{"compound": "m-hafnium dioxide", "system": "Ta–Y defect pair (Ta_Hf–Y_Hf), charge +1, spin 1/2, about C1 symmetry, nucleus: O with 2 Hf at 2.14 to 2.15 Å and 1 Y at 2.37 Å, with the most spin", "method": "HSE06", "¹⁷O HFC principal value A_ii (lowest in magnitude) [MHz]": 73.8, "¹⁷O HFC principal value A_ii (second largest in magnitude) [MHz]": 74.2, "oxygen-17 hyperfine interaction tensor eigenvalue farthest from zero [MHz]": -281, "core spin-polarisation contribution to A_iso(¹⁷O) [MHz]": 100}